[DFT (r2SCAN)] Pd₉AgSb₂ (P4/mmm): bare Drude plasma energy = 2.88 eV, minimum unscreened plasma energy over polarizations = 2.61 eV, plasmonic figure of merit −ε′/ε″ at 633 nm = 0.32, solar energy absorption of an opaque layer = 34 %, visible transmittance T_vis at a film thickness of 10 nm = 18 %, hyperbolic bandwidth = 0.00 eV
[r²SCAN+rVV10] TaNiSe₃ (P2₁/m): bare Drude plasma energy = 2.24 eV, minimum unscreened plasma energy over polarizations = 1.42 eV, energy of the lowest-lying plasmon = 20.09 eV, solar energy absorption of an opaque layer = 60 %, visible transmittance T_vis at a film thickness of 10 nm = 40 %, hyperbolic bandwidth = 0.00 eV